Calculated properties

| crystal | space group | case | functional | remark | result | experiment |
|---|---|---|---|---|---|---|
| C$_2$H$_3$P$_5$O$_2$ | P2$_1$2$_1$2$_1$ | - | TASK | - | calculated smallest direct gap 1.754 eV | - |
| W$_2$As$_2$Se | R$\bar{3}$m | - | r²SCAN+D3(BJ) | - | density 11.22 g/cm³; mean distance to the nearest neighbour 2.666 Å; lattice constant a 3.079 Å; lattice constant c 32.26 Å; mean distance from the W site to its 3 nearest neighbours 2.568 Å | - |
| MgPd$_6$Ga | P4/mmm | - | MACE-MPA-0 (machine-learned potential) | - | lowest optical phonon at the zone centre (negative if imaginary) 78.18 cm⁻¹ | - |
| BiSeI (bismuth selenide iodide) | P2$_1$/m | - | SevenNet-l3i5+D3(BJ) (machine-learned potential) | - | lowest optical phonon at the zone centre (negative if imaginary) 36.11 cm⁻¹ | - |
| Hf$_7$AlC$_2$N$_2$ | Pmm2 | - | DFT-r2SCAN | - | density 12.06 g/cm³; mean distance to the nearest neighbour 2.182 Å; lattice constant a 3.267 Å; lattice constant b 7.585 Å; lattice constant c 7.380 Å; mean distance from the Al site to its 3 nearest neighbours 2.060 Å | - |
| PbGe$_3$S$_4$ | Pmmm | - | DFT-PBEsol | - | density 5.517 g/cm³; mean distance to the nearest neighbour 2.691 Å; lattice constant a 3.865 Å; lattice constant b 5.518 Å; lattice constant c 7.810 Å; mean distance from the Pb site to its 6 nearest neighbours 2.835 Å | - |
| FePd$_3$Au | Cmcm | - | DFT-r2SCAN | - | net moment 0.84 μB/atom | - |
| Mn4FeNi3 | Pmmm | - | SevenNet-0 (machine-learned potential) | - | lowest optical phonon at the zone centre (negative if imaginary) 48.11 cm⁻¹ | - |
| KLiTlP | R3m | - | DFT-PBEsol | doubtful | mean electronic relative permittivity 9.685; long-wavelength refractive index (mean over directions) 3.112 | - |
| MgPbZn2Se2S2 | Cm | on the lattice of MgHgZn2Se2S2 | DFT-HSE06 | - | calculated smallest direct gap 2.071 eV | - |
| SnGaSiN$_3$ | Cc | - | DFT-r2SCAN | - | mean distance from the Sn site to its 4 nearest neighbours 2.450 Å | - |
| Ir$_{12}$Co$_2$Ni | I4/m | - | DFT-r2SCAN | - | net moment 0.41 μB/atom | - |
| Ni$_2$AlIn | Pmma | applied [010]–[100] shear of +2.4% | DFT-r2SCAN | - | mean distance to the nearest neighbour 2.463 Å; shortest distance from Al to its first shell of neighbours 2.397 Å; longest distance from Al to its first shell of neighbours 2.945 Å | - |
| NdHI2 | R3m | - | rVV10 | not the ground state | density 5.752 g/cm³; mean distance to the nearest neighbour 2.819 Å; lattice constant a 4.156 Å; lattice constant c 23.11 Å; mean distance from the Nd site to its 3 nearest neighbours 2.399 Å | - |
| Ba$_2$GaNbO$_6$ | P4/mmm | uniaxially strained by -2.4% along [100] | TASK | doubtful | hole mass (harmonic mean over directions) 1.481 m_e | - |
| TaRhCoCd | I$\bar{4}$m2 | - | SevenNet-0 (machine-learned potential) | doubtful: it relaxed to a cell whose proportions differ from the given one's by over 8% | energy of formation -0.17 eV/atom | - |
| CoAu$_2$Ni$_2$ | I4mm | - | DFT-PBEsol | - | net moment 0.51 μB/atom | - |
| RuSi2 | P4/mmm | - | DFT (LDA) | - | energy of formation -0.46 eV/atom | RuSi2 (phase not stated): formation enthalpy = -16 kcal/mol, or -0.231 eV/atom (298 K) |
| Al5SiS4 | I4/m | at 8 GPa | HSEsol | - | calculated band gap 0.00 eV | - |
| LaFeIrSi2 | F222 | F222 order | optB88-vdW | - | density of states within about 0.4 eV of the Fermi level 0.529 states/eV per atom | - |
| Na$_3$BrI$_2$ | Cm | Cm-type order, 50% pairs of dissimilar atoms | DFT-HSE06 | - | calculated band gap 4.67 eV | - |
| Ta$_4$Fe$_2$B | Fd$\bar{3}$m | - | DFT-PBE | - | largest spin moment on one atom 1.310 μB | - |
| Li$_7$Mg$_5$Ni$_4$Ag$_2$ | Cm | -0.5% (001) biaxial strain | PET-OMAD-S (machine-learned potential) | - | volume 14.7 Å³/atom | - |
| TiPtNiMg | F$\bar{4}$3m | - | LAK | doubtful: it includes the strain energy of another functional's geometry | energy of formation -0.63 eV/atom | - |